Within DFT (PBE), a neutral V(Zn) center in Mg2ZnO3 [P-3m1] (+3% biaxial strain in the (0001) plane (cubic {111}), 24-atom supercell) is found to have a net spin magnetisation per cell of 1.999 Bohr magnetons and a largest single-site spin moment (m_max) of 0.132 Bohr magnetons.
Within r2SCAN+rVV10, SnGeS2 [Pmc21] is found to have a hole eff. mass (directional harmonic avg.) of 0.599 m_0.
ScCu2GaO4 [P-3m1] was studied in DFT (PBEsol), where its ΔH_f equals -1.87 eV atom⁻¹.
Within revPBE, FeCoPtNi [R3m] is found to have a D(E) averaged from about 0.4 eV below to about 0.4 eV above E_F of 1.075 states/eV per atom, a spin polarization P close to the Fermi level of -68.50 % and a largest single-site spin moment (m_max) of 2.850 Bohr magnetons.
Within LAK, a neutral Se vacancy (site 1 of 2) in Zn3S2Se [P3m1] (36-atom cell, from the pure elements) (remark: doubtful: it includes the strain energy of another functional's geometry) is found to have a defect formation enthalpy ΔH_f of 3.23 eV.
A neutral Sn vacancy in Mg2SnGeO6 [R3] (40-atom cell, from the pure elements) was studied in r2SCAN meta-GGA, where its defect formation enthalpy ΔH_f equals 10.90 eV.
Within DFT (PBEsol), an Al(Si) center (next to 5 Co, 3 Ni, 2 Si and 2 Ti) in TiCo2NiSi2 [Pmc21] (dopant: Al, 12.5%) is found to have a D(E) averaged from about 0.4 eV below to about 0.4 eV above E_F of 0.673 states/eV per atom.
Within r2SCAN meta-GGA, a Ga(Si) center in β-molybdenum disilicide (1/18 substitution) is found to have a substitution energy of 0.21 eV.